According to DFT (PBEsol), the point defect Sn_Co in hexagonal cobalt silicide (Co₃Si) [P6₃/mmc, no. 194] (substituted fraction x = 1/18) has a density of states within about 0.4 eV of the Fermi energy of 1.295 states/eV per atom.
At the r2SCAN meta-GGA level, tetragonal IrLaSbO [P4/nmm, no. 129] shows a density of states within about 0.4 eV of the Fermi energy of 0.335 states/eV per atom.